First-principles data

[r²SCAN] CaLuO(BO₃) (Pnma, orthorhombic): highest phonon frequency = 1374 cm-1, highest longitudinal phonon frequency at gamma = 1374 cm-1, mean phonon frequency = 447 cm-1, Debye temperature of the mean phonon frequency = 857 K, widest phonon gap = 257 cm-1, zero point energy = 83.1 meV/atom
[r²SCAN] GdRuO₄ (P-1, triclinic), at a temperature of 300 K: median free path (heat carriers) = 30 nm, median speed (heat carriers) = 2.7 km/s, median lifetime (heat carriers) = 10 ps
[r²SCAN] HfNb₃O₆ (R-3, rhombohedral): mean on site force constant (Hf) = 374 N/m, mean on site force constant (Nb) = 404 N/m, mean on site force constant (O) = 211 N/m
[r2SCAN+SOC] Ag₂GeTe₂Se (Cmc2₁, orthorhombic), n-type conduction (remark: The undoped crystal's own electrons and holes change the coefficient by 10 μV/K or more up to 10¹⁹ per cm³ at 600 K and up to 10²⁰ at 900 K, and the second set's often at heavier doping and lower temperature too. Those values hang on the gap, and on giving electrons and holes the same relaxation time. r2SCAN usually makes a gap too narrow. HSE06 gives these bands a gap of 0.53 eV): Seebeck coefficient at 900 K (doping 1e+18 per cm³) = -77 μV/K, Seebeck coefficient at 900 K (doping 1e+19 per cm³) = -108 μV/K, Seebeck coefficient at 900 K (doping 1e+20 per cm³) = -176 μV/K, Seebeck coefficient at 900 K (doping 1e+21 per cm³) = -93 μV/K
[r²SCAN] BaSbAsO₆ (P312, trigonal): highest polar longitudinal frequency = 721 cm-1
[r2SCAN+rVV10] grumiplucite (Bi₂HgS₄) (C2/m, monoclinic): mean on site force constant (Bi) = 97 N/m, mean on site force constant (Hg) = 124 N/m, mean on site force constant (S) = 98 N/m
[r2SCAN+rVV10] Sr3P2 (I-42d): vibrational free energy (50 K) = 26 meV/atom, vibrational free energy (100 K) = 22 meV/atom, vibrational free energy (200 K) = 0.0 meV/atom, vibrational free energy (298 K) = -34 meV/atom, vibrational free energy (600 K) = -179 meV/atom, vibrational free energy (1000 K) = -432 meV/atom
[r2SCAN+U+rVV10] FeNF2 (C2/m): volume = 16 Å³/atom
[r2SCAN+U] La3Ni2O6 (I4/mmm): vibrational free energy (50 K) = 50 meV/atom, vibrational free energy (100 K) = 48 meV/atom, vibrational free energy (200 K) = 36 meV/atom, vibrational free energy (298 K) = 15 meV/atom, vibrational free energy (600 K) = -88 meV/atom, vibrational free energy (1000 K) = -282 meV/atom
[r²SCAN] CaSnTeO₆ (P312, trigonal): strongest Raman line = 686 cm-1, strongest Raman line percent of area = 62, strongest Raman line efficiency = 210 ×10⁻⁹ per cm per sr, total Raman efficiency = 340 ×10⁻⁹ per cm per sr, mean electronic permittivity = 3.35
[r²SCAN] Ba2Ta2O7 (Cmcm), at 300 K: median free path (heat carriers) = 7.5 nm, median speed (heat carriers) = 2.6 km/s, median lifetime (heat carriers) = 3.3 ps
[r2SCAN+rVV10] BaLaAgTe2S (Cmcm), at 600 K: frequency below which heat is carried in 100 nm grains (50%) = 39 cm-1, frequency below which heat is carried in 100 nm grains (90%) = 96 cm-1
[r2SCAN+SOC] gallium sesquiselenide (I4₁md, tetragonal), hole transport: highest power factor over relaxation time (300 K) = 7.5 ×10¹⁰ W/(m K² s), highest power factor over relaxation time (600 K) = 22 ×10¹⁰ W/(m K² s), highest power factor over relaxation time (900 K) = 34 ×10¹⁰ W/(m K² s)
[r²SCAN] Y2MoO6 (C2/c): rms displacement along one axis at 0 K (Y) = 0.036 Å, rms displacement along one axis at 0 K (Mo) = 0.033 Å, rms displacement along one axis at 0 K (O) = 0.057 Å
[r2SCAN+U and HSE06] ZnNiP₂O₇ (P2₁/c, monoclinic): highest polar longitudinal frequency = 1244 cm-1
[r²SCAN] Cu₂MnSiS₄ (I-42m, tetragonal): rms displacement along one axis at 0 K (Cu) = 0.053 Å, rms displacement along one axis at 0 K (Mn) = 0.052 Å, rms displacement along one axis at 0 K (Si) = 0.048 Å, rms displacement along one axis at 0 K (S) = 0.050 Å